First-principles data

compound, space group, system, method, frontier d-band width W [eV], magnitude of the largest tight-binding hopping matrix element of the frontier d bands [eV], spread of the on-site energies of the frontier d orbitals [eV]
CrTiO4, I41md, bands: r2scan, r2SCAN meta-GGA, 1.38, 0.213, 0.36